GGA-PBEsol predicts that Al3BP3As in Pmm2, no. 25 has an enthalpy of formation of -0.34 eV/atom.

LDA predicts that ordered GaP0.75As0.25 in Amm2, no. 38 has an enthalpy of formation of -0.39 eV/atom.

MS-PBEl gives ZnCd6S2Se5 in R3m, no. 160 (remark: doubtful: it includes the strain energy of another functional's geometry) an enthalpy of formation of -0.58 eV/atom.

optB88-vdW gives ordered HfS0.4Se1.2Te0.4 in P3m1, no. 156 (remark: doubtful: it includes the strain energy of another functional's geometry) an enthalpy of formation of -1.40 eV/atom.

PBEsol+D3(BJ) predicts that Cu4Sb in I4/m (remark: doubtful: it includes the strain energy of another functional's geometry) has an enthalpy of formation of 0.05 eV/atom.

r²SCAN+D3(BJ)-ATM gives V3C4 in Immm (remark: doubtful: the cell's symmetry or starting geometry may have kept it from a lower structure) an enthalpy of formation of 0.32 eV/atom.

HSE gives In4MgAgLa in P4/mmm, no. 123 an enthalpy of formation of -0.34 eV/atom.

PET-OMat-S (machine-learned potential) predicts that Zr2Sn in I4/mmm has an enthalpy of formation of -0.43 eV/atom.

r²SCAN+rVV10 gives ordered In0.6Ga0.2Al0.2As in R3m, no. 160 (remark: doubtful: it includes the strain energy of another functional's geometry) an enthalpy of formation of -0.39 eV/atom.

SevenNet-0+D3(BJ) (machine-learned potential) gives ordered Si0.5Ge0.5O2 in Pnc2, no. 30 an enthalpy of formation of -2.20 eV/atom.

HSE gives Ta2MoLi in P4/mmm an enthalpy of formation of 0.23 eV/atom.

rev-vdW-DF2 gives AlZr2Sc in I4/mmm, no. 139 an enthalpy of formation of -0.27 eV/atom.

PET-OMAD-S (machine-learned potential) gives Al3Zn2Y in P6/mmm, no. 191 an enthalpy of formation of -0.28 eV/atom.

GGA-PBEsol gives SnHgBa in P-6m2, no. 187 an enthalpy of formation of -0.63 eV/atom.

r²SCAN+SOC predicts that LiZn2GaAl in I-4m2 has an enthalpy of formation of -0.05 eV/atom.

In experiments on EuC2 (phase not stated), the formation enthalpy is -15 kcal/mol (298 K). r²SCAN gives EuC2 in I4/mmm an enthalpy of formation of -0.28 eV/atom.

LDA gives AlRuSr2O6 in Fm-3m, no. 225 (remark: not the ground state; doubtful: it includes the strain energy of another functional's geometry) an enthalpy of formation of -2.71 eV/atom.

r²SCAN gives Pb4GaZnCo6 in P6/mmm, no. 191 (remark: doubtful: the cell isn't fully relaxed) an enthalpy of formation of 0.29 eV/atom.

LDA predicts that ordered Mg0.5Hg0.5Se in I-42d, no. 122 (remark: doubtful: it includes the strain energy of another functional's geometry) has an enthalpy of formation of -0.68 eV/atom.

HSE gives Sr3CaCl8 in I4/mmm an enthalpy of formation of -2.63 eV/atom.

r²SCAN gives Cd4Zn2Se5Te in P3m1 an enthalpy of formation of -0.71 eV/atom.

LDA gives In2TlKCl4 in P2/m, no. 10 (remark: doubtful: it includes the strain energy of another functional's geometry) an enthalpy of formation of -1.18 eV/atom.

r²SCAN gives HfTaSi2C4 in P3m1 an enthalpy of formation of -0.15 eV/atom.

r²SCAN+D3(BJ) predicts that Hg2AtBr3 in Cm has an enthalpy of formation of -0.67 eV/atom.